With r²SCAN, we obtain for the orthorhombic lithium orthogermanate (111) surface in Cmcm, orthorhombic (O termination above Li and 2 Li) an occupied surface-state energy referenced to the valence band top of 0.37 eV, an unoccupied surface-state position below the conduction band edge of 0.19 eV and an isotropic surface stress f (tensile positive) of 0.0 N/m. With r²SCAN, we obtain for the (21-34) surface of Y6WO12 in R-3 (ending in 2 O over Y6WO8) an occupied surface-state energy referenced to the valence band top of 0.97 eV, an unoccupied surface-state position below the conduction band edge of 0.13 eV and an isotropic surface stress f (tensile positive) of 0.4 N/m. With r²SCAN, we obtain for the (10-12) surface of SrBi2O6 in P63/mcm (ending in O over O and Bi) an occupied surface-state energy referenced to the valence band top of 0.35 eV and an isotropic surface stress f (tensile positive) of 0.6 N/m. With r²SCAN, we obtain for the triclinic Gd2B4O9 (100) surface in P-1, triclinic (a half layer of B termination above O) an occupied surface-state energy referenced to the valence band top of 0.30 eV, an unoccupied surface-state position below the conduction band edge of 0.35 eV and an isotropic surface stress f (tensile positive) of 0.6 N/m. Calculations on the monoclinic gadolinium tungsten oxide Gd2W4O15 (011) surface in P21/c, monoclinic (O termination above 2 O) with r²SCAN yield an occupied surface-state energy referenced to the valence band top of 0.58 eV, an unoccupied surface-state position below the conduction band edge of 0.16 eV and an isotropic surface stress f (tensile positive) of 0.1 N/m. Calculations on the rhombohedral magnesium nickel oxide MgNiO3 (01-12) surface in R-3, rhombohedral (O termination above O and Mg) with r2SCAN+U yield an occupied surface-state energy referenced to the valence band top of 0.41 eV, an unoccupied surface-state position below the conduction band edge of 0.33 eV and an isotropic surface stress f (tensile positive) of 0.5 N/m. Calculations on the (11-20) facet of rhombohedral Al3O3(PO4) in R3m, rhombohedral (AlO termination above O) with r²SCAN yield an occupied surface-state energy referenced to the valence band top of 1.08 eV, an unoccupied surface-state position below the conduction band edge of 1.20 eV and an isotropic surface stress f (tensile positive) of 5.4 N/m. Calculations on the monoclinic titanium vanadium oxide TiVO4 (11-1) surface in P21/c, monoclinic (O termination above TiVO2) with r2SCAN+U yield an occupied surface-state energy referenced to the valence band top of 0.55 eV and an isotropic surface stress f (tensile positive) of 0.8 N/m. With r2SCAN+U, we obtain for the (001) surface of NaCo2Mo2O10H3 in C2/m (ending in O over half a plane of Na and Mo) an occupied surface-state energy referenced to the valence band top of 0.23 eV and an isotropic surface stress f (tensile positive) of -0.5 N/m. With r²SCAN, we obtain for the (30-1) surface of Mg2Si2AsP3 in C2 (ending in P over Mg2Si2AsP) an occupied surface-state energy referenced to the valence band top of 0.28 eV, an unoccupied surface-state position below the conduction band edge of 0.39 eV and an isotropic surface stress f (tensile positive) of 0.5 N/m. Calculations on the rhombohedral CaNi(CO3)2 (01-12) surface in R-3, rhombohedral (C termination above O) with r2SCAN+U yield an occupied surface-state energy referenced to the valence band top of 0.30 eV, an unoccupied surface-state position below the conduction band edge of 0.13 eV and an isotropic surface stress f (tensile positive) of 0.6 N/m. Calculations on the cubic rubidium manganese trichloride (100) surface in Pm-3m, cubic (a half layer of RbCl termination above MnCl2) with r2SCAN+U yield an occupied surface-state energy referenced to the valence band top of 0.43 eV, an unoccupied surface-state position below the conduction band edge of 0.19 eV and an isotropic surface stress f (tensile positive) of 0.3 N/m. With r²SCAN, we obtain for the tetragonal lanthanum copper oxysulfide (102) surface in P4/nmm, tetragonal (CuO termination above LaS) an occupied surface-state energy referenced to the valence band top of 0.27 eV and an isotropic surface stress f (tensile positive) of 1.5 N/m. Calculations on the (1-10) facet of švenekite (calcium dihydrogen arsenate) (H termination above O) with r²SCAN yield an occupied surface-state energy referenced to the valence band top of 0.47 eV and an isotropic surface stress f (tensile positive) of -0.1 N/m. With r2SCAN+rVV10, we obtain for the (100) surface of BaAl2Se4 in P4/nbm (ending in 2 Se over BaAl2) an occupied surface-state energy referenced to the valence band top of 0.20 eV and an isotropic surface stress f (tensile positive) of 0.5 N/m. Calculations on the α-strontium pyrovanadate (100) surface (2 O termination above O) with r²SCAN yield an occupied surface-state energy referenced to the valence band top of 0.68 eV and an isotropic surface stress f (tensile positive) of 0.5 N/m. With r²SCAN, we obtain for the triclinic Ba2P2TeO9 (001) surface in P-1, triclinic (O termination above Ba) an occupied surface-state energy referenced to the valence band top of 0.52 eV and an isotropic surface stress f (tensile positive) of 1.1 N/m. Calculations on the xenotime yttrium orthophosphate (110) surface (2 O termination above YP) with r²SCAN yield an occupied surface-state energy referenced to the valence band top of 0.45 eV, an unoccupied surface-state position below the conduction band edge of 0.58 eV and an isotropic surface stress f (tensile positive) of 2.0 N/m. Calculations on the orthorhombic Cs2Zn(N3)4 (100) surface in Pca21, orthorhombic (a half layer of N termination above N) with r²SCAN yield an occupied surface-state energy referenced to the valence band top of 0.11 eV and an isotropic surface stress f (tensile positive) of 0.1 N/m. Calculations on the monoclinic barium uranium titanium oxide BaUTiO6 (001) surface in P21/c, monoclinic (O termination above O and U) with r²SCAN yield an occupied surface-state energy referenced to the valence band top of 0.16 eV and an isotropic surface stress f (tensile positive) of 0.1 N/m. With r²SCAN, we obtain for the rhombohedral SrZn(CO3)2 (10-14) surface in R-3, rhombohedral (O termination above O and C) an occupied surface-state energy referenced to the valence band top of 0.21 eV and an isotropic surface stress f (tensile positive) of 1.5 N/m. Calculations on the hexagonal barium zinc ruthenium oxide Ba3ZnRu2O9 (10-10) surface in P63/mmc, hexagonal (a half layer of Ba2Zn2 termination above O) with r²SCAN yield an occupied surface-state energy referenced to the valence band top of 0.48 eV and an isotropic surface stress f (tensile positive) of 0.1 N/m. Calculations on the rhombohedral barium calcium sulfide Ba4CaS5 (10-110) surface in R-3m, rhombohedral (Ba4CaS5 termination above Ba4CaS5) with r2SCAN+rVV10 yield an occupied surface-state energy referenced to the valence band top of 0.14 eV and an isotropic surface stress f (tensile positive) of 0.8 N/m. With r2SCAN+rVV10, we obtain for the orthorhombic barium manganese sulfide Ba2MnS3 (101) surface in Pnma, orthorhombic (Mn termination above 2 S) an occupied surface-state energy referenced to the valence band top of 0.31 eV and an isotropic surface stress f (tensile positive) of 0.6 N/m. With r²SCAN, we obtain for the orthorhombic Si2(CN2)N2 (100) surface in Aea2, orthorhombic (N termination above Si) an occupied surface-state energy referenced to the valence band top of 0.26 eV, an unoccupied surface-state position below the conduction band edge of 0.34 eV and an isotropic surface stress f (tensile positive) of 1.1 N/m. With r²SCAN, we obtain for the (10-10) surface of Y3CoAlS7 in P63 (ending in S over S and Y) an occupied surface-state energy referenced to the valence band top of 0.16 eV and an isotropic surface stress f (tensile positive) of 1.6 N/m. With r²SCAN, we obtain for the tetragonal strontium orthostannate (100) surface in P42/ncm, tetragonal (a half layer of O termination above O) an occupied surface-state energy referenced to the valence band top of 0.31 eV, an unoccupied surface-state position below the conduction band edge of 0.46 eV and an isotropic surface stress f (tensile positive) of 0.9 N/m. With r²SCAN, we obtain for the rhombohedral NaLi3BaB6O12 (01-12) surface in R-3, rhombohedral (O termination above B) an occupied surface-state energy referenced to the valence band top of 0.92 eV, an unoccupied surface-state position below the conduction band edge of 0.76 eV and an isotropic surface stress f (tensile positive) of -0.1 N/m. With r2SCAN+rVV10, we obtain for the (01-12) surface of Ag2PtF6 in R-3 (ending in F over Ag) an occupied surface-state energy referenced to the valence band top of 0.20 eV and an isotropic surface stress f (tensile positive) of 0.3 N/m. With r²SCAN, we obtain for the monoclinic (NH4)3Ga2(PO4)3 (20-1) surface in C2/c, monoclinic (O termination above O, O and 3 H) an occupied surface-state energy referenced to the valence band top of 0.39 eV, an unoccupied surface-state position below the conduction band edge of 0.12 eV and an isotropic surface stress f (tensile positive) of 2.1 N/m. Calculations on the cubic magnesium molybdenum oxide MgMo2O4 (100) surface in Fd-3m, cubic (a half layer of Mo2O4 termination above Mg) with r2SCAN+U yield an occupied surface-state energy referenced to the valence band top of 0.49 eV, an unoccupied surface-state position below the conduction band edge of 1.10 eV and an isotropic surface stress f (tensile positive) of 0.4 N/m. Calculations on the CdCl2-type nickel(II) iodide (10-110) surface (I termination above Ni) with r2SCAN+U+rVV10 yield an occupied surface-state energy referenced to the valence band top of 0.19 eV and an isotropic surface stress f (tensile positive) of 0.2 N/m.